Formula, Case, Method, Remark, Silicon Bader net charge at a total defect charge of 0 [e]
ZnTe, silicon substitutional on tellurium, r²SCAN+rVV10, this charge state isn't settled, -0.20